Task: estimate the phonons alone in PBEsol, at 300 K result for LiTi3N4 (Pm-3m, no. 221).
Answer: electron λ_mfp(300 K) 8.2 nm

In the lab, TaGe2 (P6222) shows a resistivity of 35 μΩ cm (CrSi2 type, 298 K).
Task: estimate the the Boltzmann equation for a metal (on r2SCAN's electron-phonon coupling, with PBEsol's spin-orbit correction) result for C40 TaGe2.
Answer: electron λ_mfp(300 K) 5.5 nm, resistivity due to electron-phonon scattering at room temperature 43.52 micro-ohm cm, 300 K resistivity of 8-nm-wide square nanowires from r2SCAN, corrected for spin-orbit interaction where applicable 56.6 micro-ohm cm, Drude momentum relaxation time of electrons at room temperature in r2SCAN, with any spin-orbit coupling correction included 7.8 fs, ratio of worst-direction to best-direction resistivity in r2SCAN, after any SOC correction 1.08 and ρph(300 K) along the best-conducting direction (r2SCAN, SOC-corrected where applicable) 41.33 micro-ohm cm

Q: What does phonons alone in PBEsol, at 300 K give for MgPd5Te2 (I4/mmm)?
A: The electron λ_mfp(300 K) is 5.0 nm.

Task: estimate the phonons alone in PBEsol, at 300 K result for LuHf3Be4Ge3Si (P-6m2).
Answer: electron λ_mfp(300 K) 13.7 nm

Q: What does phonons alone in PBEsol, at 300 K give for Mg10N (P-3m1, no. 164)?
A: The electron λ_mfp(300 K) is 17.1 nm.

Q: What does phonons alone in PBEsol, at 300 K give for Sc2AsSe (R-3m, no. 166)?
A: The electron λ_mfp(300 K) is 8.2 nm.

Q: What does phonons alone in PBEsol, at 300 K give for KAu5 (P6/mmm, no. 191)?
A: The electron λ_mfp(300 K) is 19.7 nm.

Task: estimate the phonons alone in PBEsol, at 300 K result for Y4ZrRuRhN (C2, no. 5).
Answer: electron λ_mfp(300 K) 1.9 nm

Task: estimate the phonons alone in PBEsol, at 300 K result for Mg4PdCu (I422).
Answer: electron λ_mfp(300 K) 18.4 nm

Q: What does phonons alone in r2SCAN, at 300 K give for ErNiZnSi2 (P4/nmm)?
A: The electron λ_mfp(300 K) is 12.2 nm.

Task: estimate the phonons alone in r2SCAN, at 300 K result for HfTi3Ir4GeSb3 (R3m, no. 160).
Answer: electron λ_mfp(300 K) 2.0 nm

Task: estimate the phonons alone in PBEsol, at 300 K result for Cs2Cl (P-3m1, no. 164).
Answer: electron λ_mfp(300 K) 29.2 nm

Task: estimate the phonons alone in PBEsol, at 300 K result for HfN (P63/mmc).
Answer: electron λ_mfp(300 K) 3.9 nm

Q: What does phonons alone in PBEsol, at 300 K give for cubic Zr2C (Fd-3m, no. 227)?
A: The electron λ_mfp(300 K) is 16.3 nm.

Q: What does phonons alone in r2SCAN, at 300 K give for TaWCN (Pmm2, no. 25)?
A: The electron λ_mfp(300 K) is 42.0 nm.

Task: estimate the phonons alone in PBEsol, at 300 K result for V2Au3N (P-3m1, no. 164).
Answer: electron λ_mfp(300 K) 8.9 nm

Q: What does phonons alone in PBEsol, at 300 K give for Zr3B4S (P6_3/mmc, no. 194)?
A: The electron λ_mfp(300 K) is 33.2 nm.

Task: estimate the phonons alone in PBEsol, at 300 K result for Rb4O (Pbam, no. 55).
Answer: electron λ_mfp(300 K) 29.2 nm

Q: What does phonons alone in PBEsol, at 300 K give for Ca2AgN (P-1, no. 2)?
A: The electron λ_mfp(300 K) is 15.6 nm.

Q: What does phonons alone in PBEsol, at 300 K give for MoRuB4 (Pmmn, no. 59)?
A: The electron λ_mfp(300 K) is 15.7 nm.

Q: What does phonons alone in r2SCAN, at 300 K give for half-Heusler MgPtSb?
A: The electron λ_mfp(300 K) is 10.2 nm.

Task: estimate the phonons alone in PBEsol, at 300 K result for ZrSiSe (P4/nmm).
Answer: electron λ_mfp(300 K) 25.3 nm

Q: What does phonons alone in PBEsol, at 300 K give for RbAg3Au2 (P6/mmm)?
A: The electron λ_mfp(300 K) is 23.4 nm.

Q: What does phonons alone in PBEsol, at 300 K give for MgTiB4 (P6/mmm, no. 191)?
A: The electron λ_mfp(300 K) is 32.0 nm.